Simulation summary

At the r²SCAN level, a Ga atom (bonded to 4 O at 1.85 to 1.90 Å) in indium gallium oxide (amorphous, 1 In per 2 Ga) (non-defective cell, melt-quench realization 5) (remark: such values missed their lab check; a learned potential made the glass) shows a NQCC C_Q for Ga-71 of 16.2 MHz and an asymmetry parameter η of the electric field gradient tensor of 0.87. According to r²SCAN, a Ga atom (bonded to 4 O at 1.82 to 1.89 Å) in a-Ga2O3 (non-defective cell, melt-quench realization 7) (remark: such values missed their lab check; a learned potential made the glass) has a NQCC C_Q for Ga-71 of -11.0 MHz and an asymmetry parameter η of the electric field gradient tensor of 0.85. According to HSE06 on r2SCAN geometries, a Ga atom (bonded to 5 O; 3.57 Å from the defect) at an O vacancy holding one H (charge +1; as H on metal; the missing O was bonded to 3 Ga; nearest metals Ga at 1.8 Å, Ga at 1.8 Å, Ga at 2.0 Å, Zn at 2.9 Å and Ga at 3.0 Å) in gallium zinc oxide (amorphous, 5 Ga per 1 Zn) (remark: such values missed their lab check; a learned potential made the glass) has a NQCC C_Q for Ga-71 of 20.8 MHz. According to r²SCAN, a Ga atom (bonded to 5 O and 1 H; to 6 O without the defect; 2.07 Å from the defect) at an O vacancy holding two H (charge 0; as two H on metals; the missing O was bonded to 3 Ga; nearest metals Ga at 2.0 Å, Ga at 2.1 Å, Ga at 2.5 Å, Ga at 3.4 Å and In at 3.5 Å) in indium gallium oxide (amorphous, 1 In per 5 Ga) (remark: such values missed their lab check; a learned potential made the glass; the sign means little, as η is near 1) has a NQCC C_Q for Ga-71 of 10.6 MHz and an asymmetry parameter η of the electric field gradient tensor of 0.92. According to r²SCAN, a Ga atom (bonded to 4 O at 1.83 to 1.89 Å) (the higher in coupling of 2 such) in amorphous mixed oxide of indium, gallium and zinc in the atomic proportions 3:2:1 (non-defective cell, melt-quench realization 7) (remark: such values missed their lab check; a learned potential made the glass) has a NQCC C_Q for Ga-71 of 16.1 MHz and an asymmetry parameter η of the electric field gradient tensor of 0.81. At the r²SCAN level, a Ga atom (bonded to 4 O and 1 H; to 4 O without the defect; 1.99 Å from the defect) at an O vacancy holding one H (charge +1; as H on metal; the missing O was bonded to 2 Ga and 1 Zn; nearest metals Ga at 1.6 Å, Zn at 2.4 Å, Ga at 2.4 Å, Ga at 3.1 Å and Ga at 3.1 Å) in amorphous Ga-Zn oxide (Ga:Zn = 2:1) (remark: such values missed their lab check; a learned potential made the glass) shows a NQCC C_Q for Ga-71 of 28.0 MHz and an asymmetry parameter η of the electric field gradient tensor of 0.54. At the r²SCAN level, a Ga atom (bonded to 5 O; 3.25 Å from the defect) at an O vacancy holding two H (charge 0; as two H on metals; the missing O was bonded to 4 Zn; nearest metals Zn at 1.6 Å, Zn at 1.8 Å, Zn at 2.3 Å, Zn at 2.6 Å and Zn at 3.4 Å) in gallium zinc oxide (amorphous, 1 Ga per 2 Zn) (remark: such values missed their lab check; a learned potential made the glass) shows a NQCC C_Q for Ga-71 of 26.1 MHz and an asymmetry parameter η of the electric field gradient tensor of 0.61. At the r²SCAN level, a Ga atom (bonded to 4 O; to 5 O without the defect; 2.58 Å from the defect) at an O vacancy holding one H (charge +1; as H on metal; the missing O was bonded to 1 In and 2 Ga; nearest metals Ga at 2.1 Å, In at 2.5 Å, Ga at 2.6 Å, Ga at 3.2 Å and Ga at 3.4 Å) in amorphous mixed oxide of indium, gallium and zinc in the atomic proportions 1:4:1 (remark: such values missed their lab check; a learned potential made the glass) shows a NQCC C_Q for Ga-71 of 14.6 MHz and an asymmetry parameter η of the electric field gradient tensor of 0.76. At the r²SCAN level, a Ga atom (bonded to 4 O at 1.82 to 1.85 Å) in amorphous mixed oxide of indium, gallium and zinc in the atomic proportions 2:3:1 (non-defective cell, melt-quench realization 5) (remark: such values missed their lab check; a learned potential made the glass) shows a NQCC C_Q for Ga-71 of 10.8 MHz and an asymmetry parameter η of the electric field gradient tensor of 0.74. According to r²SCAN, a Ga atom (bonded to 5 O; 3.95 Å from the defect) at interstitial H (charge -1; as H on metal; nearest metals Zn at 1.6 Å, Ga at 1.8 Å, Ga at 2.6 Å, Ga at 3.2 Å and In at 3.2 Å) in amorphous mixed oxide of indium, gallium and zinc in the atomic proportions 1:2:1 (remark: such values missed their lab check; a learned potential made the glass; usually not the lowest form at this charge; includes a lasting rearrangement of the glass) has a NQCC C_Q for Ga-71 of -17.9 MHz and an asymmetry parameter η of the electric field gradient tensor of 0.74.